According to ωB97M-V//ωB97X-D3(BJ), the gas-phase ion-pair formation e⁻ + GeH2(thf) → GeH2⁻ + THF⁺ + e⁻ (thf: tetrahydrofuran) (remark: not checked against measurements) has a thermochemical threshold energy at 0 K of 8.96 eV.